Simulation summary

We ran DFT-PBEsol on the band of the antisymmetric C-H stretch of CH2 bonded to two C (mixed with the antisymmetric C-H stretch of CH2 bonded to C and Si; one mode per cell) at the reacting site after the step O-H* + Si(nPr)Cl3 → O-Si(nPr)Cl2* + HCl on (101) surface of α-cristobalite SiO2 with 4.9 Q³ silanols/nm² (cell area 1.6 nm²) (remark: such values missed their lab check in r2SCAN+rVV10; the product may have lower forms) and found that its harmonic wavenumber is 2997 cm-1.